monoclinic Ga2O3, pair made of Al replacing Ga and an O vacancy, with the O site 3-coordinated by Ga (⟨d⟩ = 1.91 Å) and the Ga site 6-coordinated by O (⟨d⟩ = 2.00 Å), net spin moment 0 μ_B at q = +2, 1 μ_B at q = +1, q = +2 metastable | HISS (remark: one charge is never the lowest (negative U); the pair isn't bound at some charges; one vibration describes it poorly; such values missed their lab check) | Huang–Rhys S of the final charge state +2 after a vertical transition at the geometry of charge state +1: 110 | effective vibrational energy ħΩ of the charge +2 state along the +2/+1 configuration coordinate: 16 meV | effective vibrational energy ħΩ of the charge +1 state along the +2/+1 configuration coordinate: 24 meV
reaction PtCl2(CO)2* → PtCl2(CO)* + CO* on Si-terminated PtSi(011) (axes b < a < c) precovered with 2.5 H per nm², surface cell area 1.58 nm² | harmonic transition-state theory on r2SCAN+rVV10//rev-vdW-DF2 (remark: the same calculation in rev-vdW-DF2 missed its lab check on clean surfaces' barriers; a lower path, on which other bonds change too, may exist; any barrier to entering the layer is left out; may be too fast, as any rise to the separated fragments isn't counted) | log10(reaction probability per collision from the gas) at 300 °C, site blocking by the layer ignored: 0.0
hydroxylated monoclinic ZrO2(-111) surface (4.5 bridging OH/nm²), C atom (bonded to H, C and N; 1.6 Å above the adsorbate-free surface's top heavy atom) of intact adsorbed imidazole, adsorbed at a surface density of 0.75 × 10¹⁴ per cm² | r2SCAN on r2SCAN+rVV10 geometries | ground-state partial charge on C from Bader analysis: 0.57 e | C Bader charge (core-hole state, incl. hole charge): -0.79 e | Bader electrons gained by the adsorbate upon core-hole creation (overestimates the charge transfer): 0.11
amorphous Ga-Zn mixed oxide with a molar Ga-to-Zn ratio of 1:2, O atom (bonded to 1 Ga and 3 Zn; 2.97 Å from the defect) at an O vacancy (charge +2; the missing O was bonded to 1 Ga and 2 Zn; nearest metals Zn at 1.8 Å, Ga at 1.9 Å, Zn at 2.2 Å, Ga at 3.1 Å and Zn at 3.4 Å) | HSE06 on r2SCAN geometries (remark: such values missed their lab check; a learned potential made the glass; includes a lasting rearrangement of the glass) | electric quadrupole coupling constant C_Q of the O-17 nucleus: 2.69 MHz
Ti2N (P42/mnm), anti-rutile-type structure, in tension along [001], other stresses relaxed | RPBE | true stress at 1% tensile strain: 3.56 GPa | true stress at 2.5% tensile strain: 8.49 GPa | true stress at 5% tensile strain: 15.5 GPa | true stress at 7.5% tensile strain: 21.0 GPa | true stress at 10% tensile strain: 25.2 GPa | true stress at 12.5% tensile strain: 28.6 GPa
gaseous Ta(NtBu)Br3, name: tribromo(tert-butylimido)tantalum | G0W0@ωB97X-D3(BJ)//ωB97X-D3(BJ) (remark: not checked against measurements) | binding energy of occupied level 7 counted down from the HOMO, degenerate levels counted once: 12.9 eV | binding energy of occupied level 8 counted down from the HOMO, degenerate levels counted once: 13.1 eV | binding energy of occupied level 9 counted down from the HOMO, degenerate levels counted once: 13.4 eV | binding energy of occupied level 10 counted down from the HOMO, degenerate levels counted once: 14.2 eV | binding energy of occupied level 11 counted down from the HOMO, degenerate levels counted once: 15.5 eV | binding energy of occupied level 12 counted down from the HOMO, degenerate levels counted once: 15.9 eV
amorphous HfO2 with 6.7 OH per nm², then modified (OH replaced by Cl: 1.7 per nm²), recoil ejection of HfCl from the surface, kick along the outward normal to the group HfCl as a whole with ligands that it shared with its neighbours, which has 6 Hf-O and 1 Cl-Hf bonds to the surface and whose Hf lies 3.57 Å below the highest atom, 1.19 nm² cell at 0 K | RPBE on r2SCAN geometries (remark: not checked against measurements; a learned potential made the glass) | neutral HfCl removal energy at frozen geometry: 19.16 eV
oxygen-vacancy–hydrogen complex near the interface of an amorphous HfO2 film on amorphous Al2O3, in the amorphous HfO2, 1.9 Å away from interface 1 | hybrid DFT (HSE06) (remark: one site in one model; shallow levels aren't counted; the passivant doesn't stay bonded at the defect; a nearby site is lower; a lower state of another sort isn't counted; includes a wider rearrangement of the stack) | energetically favored charge state with the Fermi level at the top of the valence band of amorphous HfO2: 3 e | q at EF = E_CBM of amorphous HfO2: -1 e